Simulation summary

Crystal & Symmetry & Case & Functional & Remark & Result & observed \\
\hline
diamond cubic Si & Fd-3m & (001) surface, 9.6 Å film, hydrogen-capped & PBE & - & excess energy per unit surface area vs. the bulk and free H2 molecules 0.469 J/m2 & - \\
PtBi2 & No. 139 & (100) face, 5.1 Å thick film & PBE & - & average nearest-neighbor distance 2.890 angstrom; distance between the top and bottom atomic planes of the slab 3.004 angstrom; shortest interatomic distance 2.836 angstrom & - \\
B3 AlP & - & Sn_Al defect, 1 of 27 replaced & PBE & - & lattice parameter a 5.518 angstrom; mean distance between the dopant and its 4 nearest neighbours 2.539 angstrom; ΔV_atom/V_atom 0.655 % & - \\
AgIn2 & - & (101) film, about 9 Å thick, with Mg for the outermost In & PBE & - & E_vac − EF 3.6 eV & - \\
TaMo & No. 65 & Nb_Mo defect, x_Nb = 25% & PBEsol & - & mean density of states in a window of roughly ±0.4 eV centred on EF 0.862 states/eV per atom & - \\
SnSiO4 & Pmn21 & (100) surface, 7.5 Å film & PBE+D3(BJ) & doubtful: the cell's symmetry or starting geometry may have kept it from a lower structure & ionization potential (IP) 6.5 eV & - \\
WCoSi4 & No. 123 & neutral Co_i defect, 24-atom supercell & PBEsol & - & largest displacement of a host atom 0.191 angstrom & - \\
PdIn & No. 221 & (110) face, 6.9 Å thick film & MACE-MPA-0 (machine-learned potential) & - & specific surface energy 0.7 J/m2 & - \\
ScBiSb2Se6 & - & Mn_Sc defect in a sheet, 1 of 4 replaced & HSE06 & - & calculated widest band gap in the vicinity of the Fermi level 0.818 eV; total magnetic moment per cell 4 Bohr magnetons; maximum spin magnetic moment on a single atom 4.185 Bohr magnetons & - \\
SrRuO3 & Pnma & (001) surface, 11.1 Å film & r2SCAN & doubtful: it includes the strain energy of another functional's geometry & specific surface energy 1.4 J/m2 & - \\
scheelite-type LuVO4 & No. 88 & (001) face, 8.2 Å thick film & PBEsol & - & specific surface energy 0.8 J/m2 & - \\
SrNi2As2 & No. 139 & (101) face, 7.7 Å thick film & PBE & - & average nearest-neighbor distance 2.474 angstrom; distance between the top and bottom atomic planes of the slab 6.812 angstrom; shortest interatomic distance 2.302 angstrom & - \\
CoMg4O5 & No. 71 & - & rigid-ion Morse (force field) & - & arithmetic mean of the Voigt and Reuss shear moduli 99.87 GPa; polycrystalline Young's modulus (Hill) 249.8 GPa; maximum phonon frequency at Γ (simulation cell) 670.4 cm-1 & - \\
ordered Mg0.8Cd0.2S & No. 8 & - & PBE & - & calculated widest band gap in the vicinity of the Fermi level 2.251 eV; calculated E_gap (HOMO-LUMO) 2.251 eV & - \\
FeNiB2 & No. 38 & - & WC & - & calculated bandgap energy 0.0 eV & - \\
1T-TaS2 & No. 164 & - & r2SCAN+D3(BJ) & - & lattice parameter a 3.364 angstrom; cell length c 5.916 angstrom; theoretical density 7.019 g/cm3; average nearest-neighbor distance 2.465 angstrom; mean layer spacing 5.916 angstrom & a = 3.35, c = 5.86 Å (α, CdI2 type), density 7.16 g/cm³ (1s, x-ray) \\